DFT results

NaInP2S6 (Fdd2, #43)
functional: r2SCAN+rVV10
principal EFG component Vzz at the Na site: -0.25 ×10²¹ V/m²
Na quadrupolar asymmetry parameter ηQ: 0.70
size of the Na NMR quadrupolar coupling CQ: 0.626 MHz
highest pure quadrupole resonance frequency of sodium: 0.337 MHz
principal EFG component Vzz at the In site: -1.11 ×10²¹ V/m²
In quadrupolar asymmetry parameter ηQ: 0.63

BaCaLa2Pt (P4/mmm)
functional: r2SCAN
principal EFG component Vzz at the Ba site: 0.89 ×10²¹ V/m²
Ba quadrupolar asymmetry parameter ηQ: 0.00
size of the Ba NMR quadrupolar coupling CQ: 5.06 MHz
highest pure quadrupole resonance frequency of barium: 2.53 MHz
principal EFG component Vzz at the Ca site: -6.33 ×10²¹ V/m²
Ca quadrupolar asymmetry parameter ηQ: 0.00

C4H12F6N2Si (C2/c, #15)
functional: r2SCAN+rVV10
principal EFG component Vzz at the N site: -2.19 ×10²¹ V/m²
N quadrupolar asymmetry parameter ηQ: 0.83
size of the N NMR quadrupolar coupling CQ: 1.08 MHz
highest pure quadrupole resonance frequency of nitrogen: 1.04 MHz
principal EFG component Vzz at the Si site: 0.92 ×10²¹ V/m²
Si quadrupolar asymmetry parameter ηQ: 0.05

ordered Ca3In1.5Al0.5 (P2_1/m, #11)
functional: r2SCAN
principal EFG component Vzz at the Al site: 1.91 ×10²¹ V/m²
Al quadrupolar asymmetry parameter ηQ: 0.60
size of the Al NMR quadrupolar coupling CQ: 6.76 MHz
highest pure quadrupole resonance frequency of aluminum: 1.91 MHz

TiPd5Sb (P4/mmm, #123)
functional: r2SCAN
principal EFG component Vzz at the Ti site: -0.17 ×10²¹ V/m²
Ti quadrupolar asymmetry parameter ηQ: 0.00
size of the Ti NMR quadrupolar coupling CQ: 1.04 MHz
highest pure quadrupole resonance frequency of titanium: 0.222 MHz
principal EFG component Vzz at the Sb site: -1.32 ×10²¹ V/m²
Sb quadrupolar asymmetry parameter ηQ: 0.00

PdPt2Sn4 (R-3m, #166)
functional: r2SCAN
principal EFG component Vzz at the Pd site: -9.80 ×10²¹ V/m²
Pd quadrupolar asymmetry parameter ηQ: 0.00
size of the Pd NMR quadrupolar coupling CQ: 156 MHz
highest pure quadrupole resonance frequency of palladium: 46.9 MHz

Sc5Au6Al (Immm, #71)
functional: r2SCAN
principal EFG component Vzz at the Al site: -1.07 ×10²¹ V/m²
Al quadrupolar asymmetry parameter ηQ: 0.25
size of the Al NMR quadrupolar coupling CQ: 3.78 MHz
highest pure quadrupole resonance frequency of aluminum: 1.12 MHz

BaCaTi2N4 (P4mm, #99)
functional: r2SCAN
principal EFG component Vzz at the Ba site: 11.1 ×10²¹ V/m²
Ba quadrupolar asymmetry parameter ηQ: 0.00
size of the Ba NMR quadrupolar coupling CQ: 63.5 MHz
highest pure quadrupole resonance frequency of barium: 31.7 MHz
principal EFG component Vzz at the Ca site: 1.66 ×10²¹ V/m²
Ca quadrupolar asymmetry parameter ηQ: 0.00